PET-OMAD-S (machine-learned potential) run on GeSiO4 [P-3m1], at 2 GPa finished: cell volume per atom = 18.6 Å³ per atom